First-principles data

Q: What does HSE06 give for H interstitial near the o-HfO2(100)/a-SiO2 interface (amorphous SiO2 layer, 0.8 Å away from interface 2, bonded to 1 oxygen when the charge is +1 and to 2 hafnium when it is -1) (remark: one site in one model; a metastable level; the H stays a proton, with its electrons on the stack's own atoms; its depth differs with its charge; this method missed its lab check)?
A: The E(0/-1) − E_v, orthorhombic HfO2 is 3.17 eV, the transition level below conduction band of orthorhombic HfO2 (0/-1) is 2.86 eV, the E(0/-1) − E_V, with E_V of amorphous SiO2 is 3.61 eV and the conduction band minimum of amorphous SiO2 minus the (0/-1) charge transition level is 3.86 eV.